Calculations on Cu2MgGeTe4 (I-42m) with r2SCAN+rVV10 and r2SCAN yield a ν of the strongest IR band of 242 cm^-1, an integrated intensity of the strongest infrared absorption band of 499 km/mol, a summed IR intensity ΣI_IR of 1019 km/mol and an ωLO,max of 274 cm^-1. With r2SCAN, we obtain for YCrO4F (C2/m) a ν of the strongest IR band of 837 cm^-1, an integrated intensity of the strongest infrared absorption band of 1329 km/mol, a summed IR intensity ΣI_IR of 4979 km/mol and an ωLO,max of 1080 cm^-1. With r2SCAN, we obtain for Ga2SeS2 (Cc) a ν of the strongest IR band of 338 cm^-1, an integrated intensity of the strongest infrared absorption band of 290 km/mol, a summed IR intensity ΣI_IR of 1431 km/mol and an ωLO,max of 422 cm^-1. Calculations on Bi3O2Se3 (I4/mmm) with r2SCAN+rVV10 and r2SCAN yield a ν of the strongest IR band of 219 cm^-1, an integrated intensity of the strongest infrared absorption band of 3560 km/mol, a summed IR intensity ΣI_IR of 8846 km/mol and an ωLO,max of 480 cm^-1. Calculations on chromic anhydride (Ama2) with r2SCAN+rVV10 and r2SCAN yield a ν of the strongest IR band of 690 cm^-1, an integrated intensity of the strongest infrared absorption band of 2594 km/mol, a summed IR intensity ΣI_IR of 3729 km/mol and an ωLO,max of 1106 cm^-1. Calculations on CaB3O3(OH)5·H2O (P-1) with r2SCAN+rVV10 and r2SCAN yield a ν of the strongest IR band of 3483 cm^-1, an integrated intensity of the strongest infrared absorption band of 3287 km/mol, a summed IR intensity ΣI_IR of 18513 km/mol and an ωLO,max of 3749 cm^-1. Calculations on Hg2SnSe4 (I-4) with r2SCAN+rVV10 and r2SCAN yield a ν of the strongest IR band of 129 cm^-1, an integrated intensity of the strongest infrared absorption band of 407 km/mol, a summed IR intensity ΣI_IR of 1263 km/mol and an ωLO,max of 246 cm^-1. Calculations on 4H-ZnSe (P63mc) with r2SCAN yield a ν of the strongest IR band of 205 cm^-1, an integrated intensity of the strongest infrared absorption band of 176 km/mol, a summed IR intensity ΣI_IR of 340 km/mol and an ωLO,max of 249 cm^-1. In experiments on ZnSe (zincblende, F-43m), the zone-centre LO phonon is 250 cm⁻¹. Calculations on indium sulphide (Imm2) with r2SCAN+rVV10 and r2SCAN yield a ν of the strongest IR band of 261 cm^-1, an integrated intensity of the strongest infrared absorption band of 503 km/mol, a summed IR intensity ΣI_IR of 1539 km/mol and an ωLO,max of 386 cm^-1. With r2SCAN and HSE06, we obtain for Sr2CuSi2O7 (P-421m) a ν of the strongest IR band of 902 cm^-1, an integrated intensity of the strongest infrared absorption band of 2184 km/mol, a summed IR intensity ΣI_IR of 7776 km/mol and an ωLO,max of 1070 cm^-1. Calculations on MgIn2F8 (C2/m) with r2SCAN yield a ν of the strongest IR band of 401 cm^-1, an integrated intensity of the strongest infrared absorption band of 558 km/mol, a summed IR intensity ΣI_IR of 2692 km/mol and an ωLO,max of 691 cm^-1. With r2SCAN, we obtain for hexagonal magnesium boronitride a ν of the strongest IR band of 1784 cm^-1, an integrated intensity of the strongest infrared absorption band of 1665 km/mol, a summed IR intensity ΣI_IR of 5203 km/mol and an ωLO,max of 1848 cm^-1.